r²SCAN+rVV10 gives MgZn3Te4 (I-42m) a volume of 29.5 Å³ per atom. MS2 predicts that HfCuGa (P6₃/mmc) has a density of 11.03 g/cm³ and a states at Fermi level of 0.71 per eV per atom. r2SCAN meta-GGA predicts that TlAgO2 (R-3m) has a formation energy of -0.55 eV per atom. r2SCAN meta-GGA gives Mg₄Rh₃Ag (R-3m) a volume of 15.3 Å³ per atom. r2SCAN meta-GGA gives NdZnSn (P63/mmc) (remark: 4f moments left out) a net magnetic moment of 0.00 μB per atom. r2SCAN meta-GGA predicts that cubic Laves phase CaIr₂ has a largest atomic moment of 0.24 μB, a magnetisation of 0.10 T, a size of the spin polarisation at Fermi level of 2 % and a lead of parallel spins over the best other order of 5 meV per magnetic atom. r2SCAN meta-GGA predicts that Cu₂GaAlS₄ (I-4) has a density of 3.95 g/cm³ and an energy above competing phases of 1 meV/atom. diffusion Monte Carlo on cohesion (with LDA's fixed nodes, against r²SCAN) predicts that Rb₂Te (P6₃/mmc) has a correction by diffusion Monte Carlo to the cohesive energy of 0.08 eV per atom.